Si: the Si(001) surface with 6 O added, structure daa12c by PBEsol => E − E_start -0.37 eV